Simulation summary

F-43m CdTe containing 9.0×10²⁰ cm⁻³ of N_Te defects (6.25% of Te sites), periodic array of neutral dopants, at the undoped r2SCAN+rVV10 lattice, no spin-orbit coupling by r2SCAN (remark: not checked against measurements) -> ΔEV on doping (host-core aligned) -0.005 eV, Bloch character retained by the valence band edge 91 %, N character at the top of the valence band 4.2 %, energy shift of the bottom of the conduction band on doping, with the cores of the host atoms lined up -0.358 eV, spectral weight retained by the conduction band edge 85 %, N character of the CBM 4.4 %
γ-InSe (R3m) with Cl on 3.12% of the Se sites (5.3×10²⁰ cm⁻³), bulk layered crystal, periodic array of neutral dopants, site beside 3 In (in its layer's upper half, along z), at the undoped r2SCAN+rVV10 lattice, no spin-orbit coupling by TASK on r2SCAN+rVV10 geometries (remark: not checked against measurements) -> ΔEV on doping (host-core aligned) -0.060 eV, Bloch character retained by the valence band edge 97 %, Cl character at the top of the valence band 0.5 %, energy shift of the bottom of the conduction band on doping, with the cores of the host atoms lined up -0.102 eV, spectral weight retained by the conduction band edge 96 %, Cl character of the CBM 1.7 %